1. 4H-SiC (P63mc), Ir on Si's site, 4H polytype, charge -1, spin 1, on the hexagonal site of Si, about Cs symmetry, nucleus: Ir with 4 C at 2.01 to 2.08 Å, part of the defect and with the most spin: HSE06 hybrid DFT (remark: transition-metal guests' couplings missed their lab check; the ground state is unsure; much of the isotropic part may be the PAW potential's error; the PAW potential made test molecules' isotropic parts too large; the orbital term is left out, and may be large; the isotropic part lacks core polarization; in a test radical the isotropic part was over 25% off the all-electron value) isotropic ¹⁹³Ir hyperfine coupling a -29.5 MHz